Q: What does ωB97M-V//r2SCAN+rVV10 give for the reaction In(Me2amd)2* + F* → In vacancy + InF(Me2amd)2(g) (Me2amd = N,N'-dimethylacetamidinate) at a top In atom (originally bonded to 3 O and 3 F) on fluorinated bixbyite In2O3(111), F areal density 3.4 × 10¹⁴ cm⁻² (1.78 nm² slab cell) (remark: not checked against measurements; a state may be metastable)?
A: The E_des(etch product) is 5.42 eV.

Q: What does r2SCAN+rVV10 give for the reaction Hf(NH2)2* + 2 F* → Hf vacancy + HfF2(NH2)2(g) at a top Hf atom (originally bonded to already come out onto the surface, 6.3 Å from its site, and has 6 F) on surface-fluorinated monoclinic HfO2(-111) (F coverage: 18.3 atoms/nm²) (restructured surface, 1.31 nm² supercell) (remark: not checked against measurements; the surface has many rebuilt forms, and lower ones may exist; the surface is metastable, as it has a lower form)?
A: The E_des(etch product) is 3.63 eV.

Q: What does r2SCAN+rVV10 give for the reaction Ga(hfac)3* → Ga vacancy + Ga(hfac)3(g) at a top Ga atom (originally bonded to 5 F) on GaF3(01-12) at its fivefold site (2.01 nm² slab cell) (remark: not checked against measurements; a state may be metastable; crowded by its periodic images)?
A: The E_des(etch product) is 2.90 eV.

Q: What does HSE06-D3(BJ)//r2SCAN+rVV10 give for the reaction La(HCOO)3* → La vacancy + La(HCOO)3(g) at a top La atom (originally bonded to 9 F) on (0001) surface of LaF3 (1.33 nm² slab cell) (remark: not checked against measurements)?
A: The E_des(etch product) is 5.98 eV.

Task: estimate the rev-vdW-DF2//r2SCAN+rVV10 result for the reaction ZrBr* + 3 F* → Zr vacancy + ZrF3Br(g) at a top Zr atom (originally bonded to 6 F) on β-phase ZrF4(100) (1.54 nm² slab cell) (remark: not checked against measurements).
Answer: E_des(etch product) 2.52 eV

Q: What does r2SCAN+rVV10 give for the reaction AlI* + 2 F* → Al vacancy + AlF2I(g) at a top Al atom (originally bonded to 5 F) on amorphous AlF3 (1.39 nm² cell) (remark: not checked against measurements; one site of one small amorphous model)?
A: The E_des(etch product) is 4.20 eV.

Task: estimate the HSE06-D3(BJ)//r2SCAN+rVV10 result for the reaction ScI* + 2 F* → Sc vacancy + ScF2I(g) at a top Sc atom (originally bonded to 5 F) on ScF3(100) at its fivefold site (1.62 nm² slab cell) (remark: not checked against measurements; the vacancy's form may be peculiar to r2SCAN+rVV10).
Answer: E_des(etch product) 6.02 eV

Task: estimate the ωB97M-V//r2SCAN+rVV10 result for the reaction Zn(N2H4)2* + 2 Cl* → Zn vacancy + ZnCl2(N2H4)2(g) at a top Zn atom (originally bonded to 4 Cl) on (100)-oriented δ-ZnCl2 surface (1.82 nm² slab cell) (remark: not checked against measurements).
Answer: E_des(etch product) 2.75 eV

Q: What does ωB97M-V//r2SCAN+rVV10 give for the reaction La(CH3)* + 2 Cl* → La vacancy + LaCl2(CH3)(g) at a top La atom (originally bonded to 8 Cl) on (10-10) surface of LaCl3 (1.96 nm² slab cell) (remark: not checked against measurements)?
A: The E_des(etch product) is 5.24 eV.

Task: estimate the RPBE//r2SCAN+rVV10 result for the reaction Mg(CH3)* + F* → Mg vacancy + MgF(CH3)(g) at a top Mg atom (originally bonded to 5 F) on (110) surface of MgF2 (1.58 nm² slab cell) (remark: not checked against measurements; a state may be metastable).
Answer: E_des(etch product) 2.72 eV

Task: estimate the r2SCAN+rVV10 result for the reaction AlCl3(TMEDA)* + 3 H* (on O) → Al vacancy holding 3 H + AlCl3(TMEDA)(g) (TMEDA = tetramethylethylenediamine) at a top Al atom (originally bonded to 3 O) on clean (0001)-oriented α-Al2O3 slab (1.37 nm² slab cell) (remark: not checked against measurements; a state may be metastable).
Answer: E_des(etch product) 2.41 eV

Q: What does r2SCAN+rVV10 give for the reaction Hf(acac)3* + F* → Hf vacancy + HfF(acac)3(g) at a top Hf atom (originally bonded to 6 F) on amorphous HfF4 (1.39 nm² slab cell) (remark: not checked against measurements; a state may be metastable; crowded by its periodic images; includes a rearrangement of the surface; one site of one small amorphous model)?
A: The E_des(etch product) is 3.47 eV.

Q: What does RPBE//r2SCAN+rVV10 give for the reaction Ru(CO)5* → Ru(CO)5(g) at the added Ru atom (originally bonded to 3 Ru) on Ru(0001) surface with an adatom (1.57 nm² slab cell) (remark: not checked against measurements; a state may be metastable; its electronic state is in doubt)?
A: The E_des(etch product) is 0.95 eV.

Task: estimate the RPBE//r2SCAN+rVV10 result for the reaction Ag(NMe2)* → Ag vacancy + Ag(NMe2)(g) at a top Ag atom (originally bonded to 4 Cl) on AgCl(100) (1.81 nm² cell) (remark: not checked against measurements; includes a rearrangement of the surface; the whole slab distorted, so it may not be the real surface).
Answer: E_des(etch product) 1.12 eV

Q: What does r2SCAN+rVV10 give for the reaction Mo(acac)3* → Mo(acac)3(g) at the added Mo atom (originally bonded to 4 Mo) on Mo(110) surface with an adatom (1.75 nm² slab cell) (remark: not checked against measurements; a state may be metastable)?
A: The E_des(etch product) is 7.63 eV.

Q: What does HSE06-D3(BJ)//r2SCAN+rVV10 give for the reaction Ga(hfac)3* → Ga vacancy + Ga(hfac)3(g) at a top Ga atom (originally bonded to 3 F and 2 O) on fluorinated β-Ga2O3(010), with 11.6 F per nm² (1.37 nm² cell) (remark: not checked against measurements; a state may be metastable; crowded by its periodic images; the surface is metastable, as it has a lower form)?
A: The E_des(etch product) is 2.06 eV.

Q: What does r2SCAN+rVV10 give for the reaction HfH4* → Hf vacancy + HfH4(g) at a top Hf atom (originally bonded to 6 F) on (100) surface of HfF4 (1.52 nm² slab cell) (remark: not checked against measurements)?
A: The E_des(etch product) is 4.33 eV.

Q: What does HSE06-D3(BJ)//r2SCAN+rVV10 give for the reaction Y(hfac)2* + F* → Y vacancy + YF(hfac)2(g) at a top Y atom (originally bonded to 3 O and 3 F) on fluorinated bixbyite Y2O3(111), F areal density 3.1 × 10¹⁴ cm⁻² (1.94 nm² slab cell) (remark: not checked against measurements; a state may be metastable)?
A: The E_des(etch product) is 7.23 eV.

Q: What does RPBE//r2SCAN+rVV10 give for the reaction Co(Me2amd)2* → Co vacancy + Co(Me2amd)2(g) (Me2amd = N,N'-dimethylacetamidinate) at a top Co atom (originally bonded to 5 Cl) on (10-14) surface of CoCl2 (1.49 nm² slab cell) (remark: not checked against measurements; another spin state is close in energy; its electronic state is in doubt)?
A: The E_des(etch product) is -0.49 eV.

Task: estimate the rev-vdW-DF2//r2SCAN+rVV10 result for the reaction CoCl2(NH3)2* → CoCl2(NH3)2(g) at the added Co atom (originally bonded to 3 Co) on Co(0001) surface with an adatom (1.31 nm² slab cell) (remark: not checked against measurements; a state may be metastable; another spin state is close in energy).
Answer: E_des(etch product) 3.03 eV

Task: estimate the RPBE//r2SCAN+rVV10 result for the reaction Mg(C2H5)2* → Mg vacancy + Mg(C2H5)2(g) at a top Mg atom (originally bonded to 5 Cl) on (10-14) surface of MgCl2 (1.56 nm² slab cell) (remark: not checked against measurements).
Answer: E_des(etch product) 0.75 eV

Q: What does r2SCAN+rVV10 give for the reaction ZnCl2(en)* + 2 H* (on O) → Zn vacancy holding 2 H + ZnCl2(en)(g) (en = ethylenediamine) at a top Zn atom (originally bonded to 3 O) on adsorbate-free wurtzite ZnO(10-10) (1.34 nm² slab cell) (remark: not checked against measurements; a state may be metastable)?
A: The E_des(etch product) is 3.41 eV.

Task: estimate the rev-vdW-DF2//r2SCAN+rVV10 result for the reaction In(HCOO)3* → In vacancy + In(HCOO)3(g) at a top In atom (originally bonded to 6 F) on InF3(01-12) (1.17 nm² cell) (remark: not checked against measurements; a state may be metastable).
Answer: E_des(etch product) 3.58 eV

Task: estimate the r2SCAN+rVV10 result for the reaction IrCl2(CO)3* → IrCl2(CO)3(g) at the added Ir atom (originally bonded to 3 Ir) on Ir(111) surface with an adatom (1.59 nm² slab cell) (remark: not checked against measurements; a state may be metastable).
Answer: E_des(etch product) 4.92 eV